First-principles data

Crystal & Case & Functional & Remark & Mean energy of the In p level in the conduction band (above the valence band edge) [eV] & Bottom of the In p level in the conduction band (above the valence band edge) [eV] & Top of the In p level in the conduction band (above the valence band edge) [eV] & Filling of the In p level in the conduction band [%] & Share on In of the In p level in the conduction band [%] \\
\hline
hexagonal SiC (4H, P6₃mc) with 3.0×10²¹ In atoms/cm³ occupying 6.25% of the C positions & neutral dopant in a periodic supercell, hexagonal site with 4 Si neighbors, undoped r2SCAN lattice parameters, 3m site symmetry, without SOC & DFT (r2SCAN) & not checked against measurements; another form is close in energy, and other methods may prefer it & 3.09 & 2.84 & 3.50 & 0.0 & 34 \\